First-principles data

We ran DFT-r2SCAN on SrVTeO6 [P312] and found that its modulus of rigidity (G) is 44 GPa and its Young's modulus is 117 GPa.
When the (210) surface of TiWN2 [P4/mmm] is calculated with DFT-r2SCAN (remark: perhaps lowered by a distortion), the surface formation energy is 1.23 J/m².
We ran DFT-r2SCAN on Ba3Lu2O6 [I4/mmm] and found that its optical dielectric constant calculated with r2SCAN is 3.92.
We ran an independent-particle absorption spectrum (r2SCAN, shifted to HSE06's gap) on Mn6O11(OH) [Cc] (remark: by direct transitions alone, 0.30 eV above the indirect gap) and found that its photon energy at α = 1 × 10⁴ cm⁻¹ is 1.64 eV.
We ran DFT-r2SCAN on aragonite calcium carbonate [Pnma] and found that its ρ_calc is 2.97 g/cm^3, its formation energy with respect to competing phases is -221 meV atom⁻¹ and its cohesive energy of the solid is 6.06 eV/atom. When it is measured, the density is 2.94 g/cm³ (aragonite, 298 K). When CaCO3 (R-3c) is measured, the cohesive energy is 2849.3 kJ/mol (298 K, standard enthalpy of atomisation).
When ordered MgSnAs₀.₅P₁.₅ [C2] is calculated with DFT-r2SCAN, the optical dielectric constant calculated with r2SCAN is 8.49.
When stannite Cu₂ZnSiTe₄ [I4̄2m] is calculated with DFT-HSE06, the calculated bandgap energy is 1.04 eV. Experiment gives Cu2ZnSiTe4 (I-42m) a band gap of 1.47 eV (tetragonal).
When the (011) Ag₂CdSiS₄ surface [Pna2₁] is calculated with DFT-r2SCAN (remark: perhaps lowered by a distortion), the surface formation energy is 0.39 J/m².
When SnAs₄S₇ [P3̄m1] is calculated with HSE06+D3, the ΔH_f is -0.10 eV/atom.
When CuZn₂AlSe₄ [I4̄2m] is calculated with DFT-HSE06, the highest zone-centre vibrational wavenumber from HSE06, excluding the LO shift is 354 cm-1, the absolute Raman efficiency of the dominant line in the 150 to 450 cm⁻¹ window at the HSE06 level is 497.2 10⁻⁹ per cm and steradian, the total Raman scattering efficiency in the 150–450 cm⁻¹ range (HSE06, LO modes excluded) is 807.4 10⁻⁹ per cm and steradian, the area of the dominant Raman band in the 150–450 cm⁻¹ window normalised to the whole-spectrum area, from the HSE06 hybrid functional is 59 % and the HSE06 frequency of the most intense Raman mode in the 150–450 cm⁻¹ range is 175 cm-1.
We ran r2SCAN with the gap of HSE06, with independent particles on thortveitite-type YPS and found that its film k at 193 nm is 0.00 and its film RI at 193 nm is 1.94.
When NdNiRu [Imma] is calculated with DFT-r2SCAN, the volume per atom is 17.2 Å³ per atom.
We ran DFT-r2SCAN on Fe3Ni12Rh [P4/mmm] and found that its net magnetization is 1.21 μB per atom.
We ran DFT-r2SCAN on LaMgAl3 [I4mm] and found that its ρ_calc is 3.61 g/cm^3, its formation energy with respect to competing phases is 100 meV atom⁻¹, its cohesive energy of the solid is 3.57 eV/atom and its D(E_F) is 0.26 per eV per atom.
We ran r2SCAN+rVV10 on PbReO4Cl [Pmn21] and found that its modulus of rigidity (G) is 19 GPa and its Young's modulus is 50 GPa.
When Bi₂FeGaO₆ [P1] is calculated with Boltzmann equation in r2SCAN+U (remark: without scattering by spins), the r2SCAN+U Boltzmann-transport phonon thermal conductivity anisotropy factor (highest/lowest direction) at T = 300 K is 2.31, the lattice thermal conductivity along the least conductive direction at 300 K (BTE, r2SCAN+U) is 1.16 W/m·K and the average lattice thermal conductivity at 300 K (r2SCAN+U) is 1.92 W/m·K.
We ran DFT-r2SCAN on the (101̄2) surface of potassium aluminium molybdate (KAlMo₂O₈) [P3̄m1] and found that its surface formation energy is 0.33 J/m².
When V₃MoO₆ [R3] is calculated with r2SCAN+U+rVV10, with HSE06's ε∞, the max. Gamma-point phonon frequency (incl. LO/TO splitting) is 704 cm-1 and the greatest of the three principal refractive indices is 2.66.
We ran DFT-r2SCAN on LaAuO₂ [R3̄m] and found that its bulk elastic modulus is 106 GPa.
We ran DFT-HSE06 on LiInSnO₄ [Imma] and found that its calculated E_g^dir is 3.95 eV, its calculated E_g^SOC is 3.93 eV, its ρ_calc is 5.69 g/cm^3 and its formation energy with respect to competing phases is 18 meV atom⁻¹.
We ran DFT-r2SCAN on the (041) ThSc₄ surface [Cmmm] and found that its WF is 3.30 eV.
We ran DFT-r2SCAN on the (100) Ta₃B₂ surface [P4/mbm] and found that its WF is 4.15 eV.
When Hf5Al2C3 [R-3m] (wavelength: 633, thickness: 10) is calculated with DFT-PBEsol, the b* is -4, the chroma is 4, the flat-surface solar absorptance is 49 %, the T_vis (daylight, 10 nm thick film) is 32 %, the energy width of the hyperbolic regime is 0.00 eV and the polarised reflectance contrast ΔR at 633 nm is 11 points.
We ran DFT-HSE06 on Cs2AgYBr6 [I4/m] and found that its net magnetization is 0.00 μB per atom.
When Sc4CO [Imma] is calculated with DFT-r2SCAN, the net magnetization is 0.00 μB per atom.
We ran DFT-HSE06 on Li₂CeN₂ [P3̄m1] and found that its calculated bandgap energy is 2.71 eV.
When Pd₅Ge [C2/m] is calculated with linear response in r2SCAN, the EPC constant λ is 0.211.
When gamma-dinickel orthosilicate is calculated with the spin-polarised Bethe-Salpeter equation (on G0W0's levels from HSE06), the lowest d–d excitation energy from the Bethe–Salpeter equation is 1.01 eV.
We ran r2SCAN+rVV10 on Y₃ScO₆ [R3] and found that its net magnetization is 0.00 μB per atom.
When Rb2V3O8 [P4bm] is calculated with r2SCAN+U, with HSE06's ε∞, the max. Gamma-point phonon frequency (incl. LO/TO splitting) is 1050 cm-1.
We ran r2SCAN+rVV10 on thoreaulite (SnTa₂O₆) and found that its modulus of rigidity (G) is 73 GPa and its Young's modulus is 185 GPa.
When the (011̄5) La₂Ga₂Se surface [R3̄m] is calculated with r2SCAN+D4, the surface formation energy is 0.94 J/m².